{"compound": "HfTaCu", "space_group": "P4/nmm", "method": "r2SCAN", "energy of formation [eV per atom]": -0.07}
{"compound": "AsNS2F6", "space_group": "C2/m", "system": "at 1.5 GPa", "method": "rVV10", "lowest optical phonon at the zone centre (negative if imaginary) [cm⁻¹]": 63.20}
{"compound": "LuTi2Ga4", "space_group": "#139", "system": "+3.6% uniaxial strain along [001]", "method": "HSE06", "calculated band gap [eV]": 0.00}
{"compound": "CsBr3", "space_group": "#166", "method": "AM05", "mean electronic relative permittivity": 3.659, "long-wavelength refractive index (mean over directions)": 1.913, "birefringence (extraordinary less ordinary index)": 0.701}
{"compound": "Al5N2P3", "space_group": "#160", "system": "-1.6% uniaxial strain along [11-20]", "method": "PET-OMAD-S (machine-learned potential)", "energy relative to the unstrained cell [meV/atom]": 1.427, "uniaxial stress, positive in tension [GPa]": -1.791}
{"compound": "GaAl5PAs5", "space_group": "#156", "system": "-1.2% biaxial strain in the (0001) plane", "method": "GW (G0W0 from r2SCAN)", "calculated band gap [eV]": 2.11}
{"compound": "Lu2S2BrI", "space_group": "Pmm2", "method": "rVV10", "bulk modulus [GPa]": 27}
{"compound": "BaMgPH", "space_group": "#186", "system": "-1% biaxial strain in the (0001) plane", "method": "PET-OMAD-S+D3(BJ) (machine-learned potential)", "lowest optical phonon at the zone centre (negative if imaginary) [cm⁻¹]": 71.40}